Simulation summary

formula  system  theory  remark  segregation energy relative to a substitutional site in bulk MoSi2 (negative = favorable segregation) [eV]
Si-for-Mo substitution at the (103)[010] symmetric tilt grain boundary in MoSi2 with the C11b structure  substituting on the most open Mo site, one antisite atom per 0.99 nm²  r²SCAN  not checked against measurements  -1.28